At the rev-vdW-DF2 level, an Ir_2 cluster adsorbed on the α-cristobalite SiO2(101) surface at a coverage of 4.9 single silanols/nm² (prior to any reaction with the substrate) (remark: the same calculation in r2SCAN+rVV10 missed its lab check; rests on an intact structure that is metastable against reacting with the surface; the flat form isn't level) shows an energy of the heaped or upright form less the flat-lying form of -0.27 eV. At the r2SCAN+rVV10 level, a 6-atom Ru cluster on Ta(110) (unreacted with the surface) (remark: this method missed its lab check) shows an energy of the heaped or upright form less the flat-lying form of 2.73 eV. At the rev-vdW-DF2 level, a 3-atom Sn cluster on monolayer WSe2 (unreacted with the surface) (remark: the same calculation in r2SCAN+rVV10 missed its lab check) shows an energy of the heaped or upright form less the flat-lying form of 0.05 eV. According to RPBE, Bi_5 cluster on the clean distorted cubic TaN(100) surface (prior to any reaction with the substrate) (remark: the same calculation in r2SCAN+rVV10 missed its lab check; a larger cell may hold a lower, longer shape; a soft, vacancy-free slab, unlike the real crystal) has an energy of the heaped or upright form less the flat-lying form of 0.68 eV. At the r2SCAN+rVV10 level, Fe5 cluster adsorbed on the clean (-111) surface of monoclinic HfO2 (prior to any reaction with the substrate) (remark: this method missed its lab check; the flat form isn't level) shows an energy of the heaped or upright form less the flat-lying form of -0.28 eV. According to r2SCAN+rVV10, a 6-atom Ag cluster on Mo(110) (unreacted with the surface) (remark: this method missed its lab check) has an energy of the heaped or upright form less the flat-lying form of 0.97 eV. According to DFT (PBEsol), a 4-atom Rh cluster on monolayer WS2 (unreacted with the surface) (remark: the same calculation in r2SCAN+rVV10 missed its lab check) has an energy of the heaped or upright form less the flat-lying form of -0.21 eV. At the DFT (PBEsol) level, a 3-atom Rh cluster on fluorinated α-Al2O3(0001), with 15.3 bridging F per nm² (unreacted with the surface) (remark: the same calculation in r2SCAN+rVV10 missed its lab check; the flat form may be barely stable, or a saddle) shows an energy of the heaped or upright form less the flat-lying form of -0.09 eV.